Simulation summary

According to ωB97X-D3(BJ), the gas-phase silylation TaCl5 + SiH2Cl2 → Ta(SiHCl2)Cl4 + HCl (remark: an atom bridges the metal and another atom in the product) has a d(Ta–Si) of the new bond in the first product of 2.55 Å, a first-product Mayer bond order for the newly created Ta–Si bond of 0.86 and a charge on Ta in the first product from Hirshfeld population analysis of 0.46 e.
At the ωB97X-D3(BJ) level, the gas-phase silylation TaH3Cp2 + SiH4 → TaH3(SiH3)Cp + CpH shows a d(Ta–Si) of the new bond in the first product of 2.53 Å, a first-product Mayer bond order for the newly created Ta–Si bond of 0.98, a charge on Ta in the first product from Hirshfeld population analysis of 0.38 e, an interatomic distance R(H-C) of the newly created bond in the second product of 1.11 Å and a MBO(H–C) for the new bond in the second product of 0.92.